PBE+U gives EuCu5In [R-3m] a largest spin moment on one atom of 6.710 μB.
PET-OMat-S (machine-learned potential) predicts that monoclinic W$_2$NbCN$_2$ [Cm] (ordered Cm structure with 67% unlike-atom pairs) has a volume of 11 Å³ per atom.